Calculated properties

decomposition of adsorbed Ir(acac)3 to adsorbed Ir(acac)2 and adsorbed acetylacetonate on the iridium (211) surface precovered with 4.4 aluminum atoms per square nanometer, 1.82 nm² cell, acac: acetylacetonate / rev-vdW-DF2 (remark: this method missed its lab check on clean surfaces' barriers; DFT didn't follow the whole path; the clean surface's value is doubtful) / coverage-induced shift of the transition-state energy from its clean-surface value, both relative to the gas phase 0.05 eV
O split-off from the MoO2(acac)2 adsorbate, leaving MoO(acac)2* and O*, on Mo(110) precoated with 14.3 Zn per square nanometre, 1.75 nm² cell, acac: acetylacetonate / RPBE//rev-vdW-DF2 (remark: it binds differently on the clean surface) / coverage-induced shift of the transition-state energy from its clean-surface value, both relative to the gas phase 4.54 eV